Formula; Symmetry; Case; Functional; Remark; Result; experimental value
delta1-MoN; -; ε_biax = +3% in the (0001) plane, all other strains zero; DFT-PBEsol; -; lowest optical phonon at the zone centre (negative if imaginary) 425.2 cm⁻¹; -
rock salt HfN; Fm-3m, #225; -; DFT (LDA); doubtful; mean Fermi velocity 11.11 10⁵ m/s; -
WMo2S6; -; atomically thin sheet; rev-vdW-DF2; -; electron affinity 4.12 eV; -
WMoN2; Pmma; +2% uniaxial strain along [010]; DFT-r2SCAN; -; calculated band gap 0.00 eV; -
Y3InGa3AlN8; Pm, #6; [001] axis strained uniaxially by +3%; PET-OMAD-S+D3(BJ) (machine-learned potential); -; volume 13.8 Å³ per atom; -
Sn3CGe2; I-4m2, #119; -; r2SCAN+rVV10; -; density of states within about 0.2 eV of the Fermi level 0.135 states/eV per atom; -
rhombohedral CsGeCl3; -; [1-100] axis strained uniaxially by +0.75%; DFT-PBEsol; -; calculated smallest direct gap 1.980 eV; -
Cu2ZnGeTe4; I-42m; at 4 GPa; DFT-PBEsol; -; "lattice constant a 5.877 Å; lattice constant c 11.65 Å; density 6.402 g/cm³; mean distance to the nearest neighbour 2.511 Å"; "Cu2ZnGeTe4 (I-42m) at ambient pressure: a = 5.999 Å (reported as stannite, Cu/Zn disorder likely, X-ray diffraction); Cu2ZnGeTe4 (stannite, I-42m) at ambient pressure: density = 6.067 g/cm³ (300 K, X-ray)"
ordered Hf0.25Zr0.75N; C2/m, #12; [010] axis strained uniaxially by +2.4%; DFT-PBEsol; -; calculated band gap 0.00 eV; -
orthorhombic ZnGeN2; Pna21, #33; ε_biax = +4.5% in the (001) plane, all other strains zero; DFT (LDA); -; calculated smallest direct gap 1.500 eV; unstrained ZnGeN2 (Pna21): band gap = 3.3 eV (approximate value)
NaMgBO3; C2/c, #15; -; DFT-PBE; -; calculated smallest direct gap 3.611 eV; -
ordered Sn0.5Ge0.5C; Cm, #8; biaxially strained by -0.5% in the (001) plane; DFT-PBEsol; -; "hole mass (harmonic mean over directions) 0.378 m_e; energy relative to the unstrained cell 1.001 meV/atom; mean in-plane stress, positive in tension -2.071 GPa"; -
KAu3S2; C2/m, #12; -; DFT-PBEsol; doubtful: it includes the strain energy of another functional's geometry; energy of formation -0.24 eV per atom; -
wurtzite AlSb; P63mc, #186; -; DFT-PBEsol; -; "density 4.235 g/cm³; mean distance to the nearest neighbour 2.663 Å; lattice constant a 4.341 Å; lattice constant c 7.148 Å; shortest distance from Al to another atom 2.663 Å"; AlSb (F-43m): density = 4.18 g/cm³ (solid at its melting point)
TaSbO5; Pm, #6; -; DFT-PBE; -; static permittivity 34.8; -
ordered Mg0.5Zn0.5O; Cmmm, #65; -; SevenNet-l3i5 (machine-learned potential); -; energy of formation -2.01 eV per atom; -
transjordanite (Ni2P); -; [0001] axis strained uniaxially by -3.6%; DFT-PBEsol; -; density of states within about 0.2 eV of the Fermi level 0.625 states/eV per atom; -
NiBNP; P-6m2, #187; using the FeBNP cell parameters; rev-vdW-DF2; -; "mean distance to the nearest neighbour 1.820 Å; mean distance from the Ni site to its 3 nearest neighbours 1.820 Å"; -
ordered Zr0.5Ti0.5O2; I41/amd, #141; biaxially strained by +1.5% in the (100) plane; DFT (LDA); -; mean electron mass 1.24 electron masses; -
HfSeO5; Pnma, #62; -; DFT-PBE; -; volume 17.7 Å³ per atom; -
TaTiRu3Co3; P4mm; -; PET-OMat-S (machine-learned potential); -; "elastic constant C44 135.6 GPa; Poisson's ratio (Hill average) 0.316; longitudinal speed of sound in a polycrystal 5.570 km/s; transverse speed of sound in a polycrystal 2.891 km/s; elastic Debye temperature 407.7 K"; -
cubic PbTiO3; -; Pmmm initial structure; r2SCAN0; -; calculated smallest direct gap 3.779 eV; -
Al5GaP6; P31m, #157; using the Al5GaAs6 cell parameters; DFT-PBE; -; "mean distance to the nearest neighbour 2.476 Å; mean distance from the P site to its 4 nearest neighbours 2.482 Å"; -
YLuO3; R-3c, #167; -; DFT-r2SCAN; -; volume 13.9 Å³ per atom; -
TaNbO5; Pmc21; -; MACE-MPA-0+D3(BJ) (machine-learned potential); doubtful: it relaxed to a cell whose proportions differ from the given one's by over 8%; volume 16.5 Å³ per atom; -
rutile SnO2; -; ε_biax = +2% in the (001) plane, all other strains zero; HSE06@PBE; -; calculated band gap 1.99 eV; SnO2 (P42/mnm): band gap = 3.5 eV (n-type electrode)
ordered AlSb0.25As0.75; P-43m, #215; biaxially strained by +0.75% in the (001) plane; HSE06@PBE; -; calculated band gap 1.28 eV; -
Ti2TaMoCo8; P3m1; -; DFT (LDA); -; net moment 0.22 μB per atom; -
Cu4O3; I41/amd; -4.5% biaxial strain in the (001) plane, other dimensions held; PET-OMat-S (machine-learned potential); -; "energy relative to the unstrained cell 38.58 meV/atom; mean in-plane stress, positive in tension -12.41 GPa"; -
Lu2Cr2O7; I41/amd; -; PBE+U; -; calculated gap between filled and empty bands at the mesh's k-points, which can be wider than the band gap (0 if under 0.1 eV) 0.88 eV; -
SnSi2Ge3; Cc, #9; -; DFT-r2SCAN; -; mean electron mass 0.27 electron masses; -
InOCl; -; atomically thin sheet, in-plane strain: +2.4%, biaxial; DFT-HSE06; -; electron affinity 5.04 eV; -